Computed values

CaNi2H6 (P6/mmm, #191) / r²SCAN / absorption of a small sphere in water (400 to 700 nm) 18 μm²/μm³ / absorption of a small sphere in water (700 to 1350 nm) 18 μm²/μm³
Sc2PtZn (Fm-3m, #225) / r²SCAN / absorption of a small sphere in water (400 to 700 nm) 23 μm²/μm³ / absorption of a small sphere in water (700 to 1350 nm) 8.4 μm²/μm³
YNi2In2 (P4/nmm, #129) / r²SCAN / absorption of a small sphere in water (400 to 700 nm) 24 μm²/μm³ / absorption of a small sphere in water (700 to 1350 nm) 6.4 μm²/μm³
SrPd5Te2 (Immm, #71) / r²SCAN / absorption of a small sphere in water (400 to 700 nm) 24 μm²/μm³ / absorption of a small sphere in water (700 to 1350 nm) 10 μm²/μm³
Ta3Nb2 (I4/mmm) / r²SCAN / absorption of a small sphere in water (400 to 700 nm) 16 μm²/μm³ / absorption of a small sphere in water (700 to 1350 nm) 4.1 μm²/μm³
TiRhSn (P-62m, #189) / r²SCAN / absorption of a small sphere in water (400 to 700 nm) 10 μm²/μm³ / absorption of a small sphere in water (700 to 1350 nm) 3.0 μm²/μm³
Ba2SrAg6 (P6/mmm) / r²SCAN / absorption of a small sphere in water (400 to 700 nm) 34 μm²/μm³ / absorption of a small sphere in water (700 to 1350 nm) 8.2 μm²/μm³
Sc2ZrC2 (R-3m, #166) / r²SCAN / absorption of a small sphere in water (400 to 700 nm) 17 μm²/μm³ / absorption of a small sphere in water (700 to 1350 nm) 9.5 μm²/μm³
CuGa (P6/mmm, #191) / r²SCAN / absorption of a small sphere in water (400 to 700 nm) 12 μm²/μm³ / absorption of a small sphere in water (700 to 1350 nm) 3.2 μm²/μm³
Ca10Bi4O3 (I4/mmm, #139) / r2SCAN+rVV10 / absorption of a small sphere in water (400 to 700 nm) 4.7 μm²/μm³ / absorption of a small sphere in water (700 to 1350 nm) 14 μm²/μm³
AgZn5Al6 (Cmmm, #65) / r²SCAN / absorption of a small sphere in water (400 to 700 nm) 6.0 μm²/μm³ / absorption of a small sphere in water (700 to 1350 nm) 0.83 μm²/μm³
Ti6ON2 (P-31m) / r²SCAN / absorption of a small sphere in water (400 to 700 nm) 15 μm²/μm³ / absorption of a small sphere in water (700 to 1350 nm) 5.1 μm²/μm³
LaRuZn2 (C2/c, #15) / r²SCAN / absorption of a small sphere in water (400 to 700 nm) 14 μm²/μm³ / absorption of a small sphere in water (700 to 1350 nm) 3.7 μm²/μm³
HfFe2Al10 (Cmcm, #63) / r²SCAN / absorption of a small sphere in water (400 to 700 nm) 9.2 μm²/μm³ / absorption of a small sphere in water (700 to 1350 nm) 3.3 μm²/μm³
Sr2Ru2As2N (C2/m, #12) / r²SCAN / absorption of a small sphere in water (400 to 700 nm) 17 μm²/μm³ / absorption of a small sphere in water (700 to 1350 nm) 6.3 μm²/μm³
Hf2CAs (R3m, #160) / r²SCAN / absorption of a small sphere in water (400 to 700 nm) 9.1 μm²/μm³ / absorption of a small sphere in water (700 to 1350 nm) 8.5 μm²/μm³
Mg3Sb (I4/mmm, #139) / r²SCAN / absorption of a small sphere in water (400 to 700 nm) 12 μm²/μm³ / absorption of a small sphere in water (700 to 1350 nm) 4.5 μm²/μm³
Ca2IrPd3As4 (P-4m2, #115) / r²SCAN / absorption of a small sphere in water (400 to 700 nm) 26 μm²/μm³ / absorption of a small sphere in water (700 to 1350 nm) 5.5 μm²/μm³
ZrTe2 (C2/m, #12) / r2SCAN+rVV10 / absorption of a small sphere in water (400 to 700 nm) 8.9 μm²/μm³ / absorption of a small sphere in water (700 to 1350 nm) 4.3 μm²/μm³
Ba7Ru4O15Cl2 (R-3m, #166) / r²SCAN / absorption of a small sphere in water (400 to 700 nm) 4.1 μm²/μm³ / absorption of a small sphere in water (700 to 1350 nm) 5.0 μm²/μm³
BaNi2Ge2 (I4/mmm, #139) / r²SCAN / absorption of a small sphere in water (400 to 700 nm) 26 μm²/μm³ / absorption of a small sphere in water (700 to 1350 nm) 6.7 μm²/μm³
AcRh2Al5 (Immm, #71) / r²SCAN / absorption of a small sphere in water (400 to 700 nm) 20 μm²/μm³ / absorption of a small sphere in water (700 to 1350 nm) 5.5 μm²/μm³
YAgAu4Al2 (R-3m, #166) / r²SCAN / absorption of a small sphere in water (400 to 700 nm) 24 μm²/μm³ / absorption of a small sphere in water (700 to 1350 nm) 3.0 μm²/μm³
Co2Ni (Cmcm, #63) / r²SCAN / absorption of a small sphere in water (400 to 700 nm) 10 μm²/μm³ / absorption of a small sphere in water (700 to 1350 nm) 3.4 μm²/μm³